Computed values

Task: estimate the DD-PBE0 + transition-state theory with r2SCAN prefactors result for H interstitial in low-density amorphous InGaZnO$_{4}$ (5.53 g/cm³) (model 3 (168 atoms/cell)) (remark: a learned potential made the glass; the activation energy is too high, to judge by measurements; the highest saddle's energy is only estimated).
Answer: activation energy of the defect's diffusivity (charge +1, 100 to 400 °C) 1.28 eV and log10 of the diffusivity's Arrhenius prefactor in cm²/s (charge +1, 100 to 400 °C) -2.5